First-principles data

We ran optB88-vdW on LaIr₂P₂ (I4/mmm, No. 139) (pressurized to 6 GPa) and found that its density of states within about 0.2 eV of the Fermi level is 0.570 states/eV per atom.